Calculated properties

compound	system	theory	remark	result
CH* + O* → OH* + C* on the Rh(100) surface	-	rev-vdW-DF2	-	C-H distance in the transition state (breaking bond) 1.28 Å; H-O distance in the transition state (forming bond) 1.32 Å; magnitude of the transition state's imaginary frequency (rigid slab) 1335 cm-1; net Bader charge on the adsorbate in the transition state -0.80 e; zero-point correction to the forward barrier -0.07 eV
the reaction CH3CH2I* → CH2CH2I* + H* on Ir(111) precovered with 2.9 CH2CHCH2 per nm²	1.03 nm² cell	rev-vdW-DF2	the layer rearranges into a higher form than its reference, and a lower one may exist; further bonds break past the saddle	C-H distance in the transition state (breaking bond) 1.27 Å; magnitude of the transition state's imaginary frequency (rigid slab) 197 cm-1; net Bader charge on the adsorbate in the transition state 0.12 e; zero-point correction to the forward barrier -0.16 eV
CH3C(C)CH2–H bond-breaking step CH3C(C)CH3* → CH3C(C)CH2* + H* on Al-terminated D023-ZrAl3(110)	-	rev-vdW-DF2	-	C-H distance in the transition state (breaking bond) 1.82 Å; magnitude of the transition state's imaginary frequency (rigid slab) 818 cm-1; net Bader charge on the adsorbate in the transition state -2.26 e; zero-point correction to the forward barrier -0.17 eV
splitting of chemisorbed CH3CHCH2N(CH3)CH3 into adsorbed CH3N(CH3)CH2CHCH2 and a hydrogen adatom on Al-terminated Ni2Al3(10-11)	-	rev-vdW-DF2	the barrier may be too low, as DFT didn't follow the whole path	C-H distance in the transition state (breaking bond) 2.06 Å; magnitude of the transition state's imaginary frequency (rigid slab) 186 cm-1; net Bader charge on the adsorbate in the transition state -1.02 e; zero-point correction to the forward barrier -0.16 eV